First-principles data

Crystal & Symmetry & Functional & Absorptive part ε$_{2}$ of the interband dielectric function averaged from 800 to 2500 nm \\
\hline
ordered BaCu$_{2}$Sb$_{1.5}$As$_{0.5}$ & #115 & r²SCAN & 17 \\
Ta$_{4}$VRu$_{3}$ & #47 & r²SCAN & 43 \\
HfTiCAs & #186 & r²SCAN & 14 \\
RhPd$_{2}$Bi & #123 & r²SCAN & 48 \\
V$_{4}$Ru$_{5}$Ir & #12 & r²SCAN & 57 \\
Ti$_{2}$Pd$_{3}$Pt & #65 & r²SCAN & 36 \\
Ta$_{3}$WMn$_{4}$ & #47 & r²SCAN & 18 \\
Y$_{6}$GeAs$_{5}$ & #12 & r²SCAN & 15 \\